Calculated properties

Ag₂S₃ (silver sulfide) (space group No. 43) was studied in r²SCAN, where its mean atomic volume equals 23.6 Å^3/atom. Within GGA-PBEsol, Cd2MnS3 (space group P63mc) (+1% biaxial strain in the (11-20) plane) (remark: not the ground state) is found to have a calculated bandgap energy of 0.25 eV. Ag2Bi2S3Se (space group C2) was studied in GGA-PBEsol (remark: without LO-TO splitting), where its highest optical phonon frequency at Γ equals 262 cm-1. fluorite-type Al₂Pt (space group No. 225) (-3.6% axial strain in the [001] direction) was studied in MEAM (force field), where its strain energy per atom equals -3.728 meV atom⁻¹ and its longitudinal stress in uniaxial tension (+) or compression (−) equals 0.792 GPa. Within r²SCAN, OsHBr₆ (space group No. 12) (at p = 2 GPa) is found to have a highest spin moment of any atom of 1.778 Bohr magnetons. Sr2ZnO3 (space group Pnma) (+1% biaxial strain in the (100) plane) was studied in GGA-PBEsol, where its strain energy per atom equals 1.328 meV atom⁻¹ and its average in-plane normal stress (+ tensile, − compressive) equals 1.457 GPa. Within r²SCAN, intermetallic Ni₃Cu (space group No. 139) is found to have an electronic DOS in a window of about ±0.2 eV centered on the Fermi energy of 0.844 states/eV per atom, a mean Fermi velocity ⟨vF⟩ of 3.011 10⁵ m/s, a spin polarization around the Fermi energy of -63.68 % and a highest spin moment of any atom of 0.733 Bohr magnetons. Li₂RaSnSe₄ (lithium radium tin selenide) (space group No. 121) was studied in GGA-PBEsol, where its hole eff. mass (directional harmonic avg.) equals 0.727 mₑ, its polycrystalline shear modulus in the Voigt-Reuss-Hill approximation equals 16.15 GPa, its isotropic Young's modulus in the Voigt–Reuss–Hill (VRH) scheme equals 41.79 GPa, its elastic stiffness constant C11 equals 59.45 GPa, its elastic stiffness constant C12 equals 29.14 GPa and its elastic stiffness constant C13 equals 22.73 GPa. Within HSE, chalcopyrite Ga₀.₅Al₀.₅N (-2.25% equibiaxial strain in (001)) is found to have a calculated minimum vertical band gap of 4.425 eV, a strain energy per atom of 10.86 meV atom⁻¹ and an average in-plane normal stress (+ tensile, − compressive) of -7.178 GPa. intermetallic FeBe₃ (space group No. 123) (uniaxial [110] strain of +1.6%, laterally clamped) was studied in GGA-PBEsol (remark: not the ground state), where its electronic DOS in a window of about ±0.4 eV centered on the Fermi energy equals 0.532 states/eV per atom, its Γ-point frequency of the computational cell's topmost phonon branch equals 599.3 cm-1, its highest spin moment of any atom equals 1.044 Bohr magnetons, its strain energy per atom equals 2.352 meV atom⁻¹ and its longitudinal stress in uniaxial tension (+) or compression (−) equals 5.319 GPa. NiSnO₃ (nickel tin oxide) (space group No. 148) was studied in r²SCAN, where its lattice parameter a equals 5.252 Å, its c-axis lattice parameter equals 13.93 Å, its ρ equals 6.748 g cm⁻³, its nearest-neighbor distance averaged over all atoms equals 2.037 Å and its avg. distance from Sn to its 6 NNs equals 2.084 Å. intermetallic Sc₃Bi₂ (space group No. 166) was studied in PET-OMat-S (machine-learned potential), where its polycrystalline shear modulus in the Voigt-Reuss-Hill approximation equals 23.35 GPa, its isotropic Young's modulus in the Voigt–Reuss–Hill (VRH) scheme equals 60.53 GPa, its elastic stiffness constant C11 equals 72.04 GPa, its elastic stiffness constant C12 equals 33.75 GPa, its elastic stiffness constant C13 equals 35.97 GPa and its elastic stiffness constant C33 equals 94.93 GPa. TaMoInC (space group P-6m2) was studied in HSE, where its bulk modulus B0 equals 181 GPa. LaCoP (lanthanum cobalt phosphide) (space group No. 109) was studied in BEEF-vdW, where its electronic DOS in a window of about ±0.2 eV centered on the Fermi energy equals 1.004 states/eV per atom. Co2FeGa (space group P4/mmm) (on the lattice of Co2FeAl) was studied in DFT-LDA, where its electronic DOS in a window of about ±0.2 eV centered on the Fermi energy equals 0.558 states/eV per atom, its mean Fermi velocity ⟨vF⟩ equals 3.365 10⁵ m/s, its spin polarization around the Fermi energy equals -1.24 % and its highest spin moment of any atom equals 2.582 Bohr magnetons. Within r²SCAN, BaN₆ (barium nitride) (space group No. 70) is found to have a frequency of the lowest Γ-point optical mode (negative values denote imaginary frequencies) of 48.98 cm-1.